Crystal & Space group & System & Method & Bader charge on Ar [e] & Bader atomic volume of argon [Å^3] & Ar site moment, m(Ar) [Bohr magnetons] & Defect-induced change in the total magnetic moment [Bohr magnetons] \\
\hline
cubic Co & Fm$\bar{3}$m, no. 225 & Ar$_\text{i}$ defect, ferromagnetic, energetically preferred site, Ar with 4 Co neighbors & RPBE & -0.25 & 12.2 & 0.06 & -1.2 \\